{"compound": "silicon-I", "system": "complex of a substitutional germanium dopant and interstitial silicon, charge -1, spin 1/2, about Cs symmetry, nucleus: Si with 4 Si at 2.35 to 2.37 Å, 5.24 Å from the atom with the most spin, mean of 2 alike", "method": "PBEsol on HSE06 geometries", "remark": "probably depends on the cell's size; sensitive to the k-mesh; rough, as it's sensitive to the k-mesh; the isotropic part lacks core polarization", "isotropic hyperfine constant a(²⁹Si) [MHz]": -2.79, "²⁹Si anisotropic hyperfine parameter b (with A∥ = a + 2b) [MHz]": -1.34}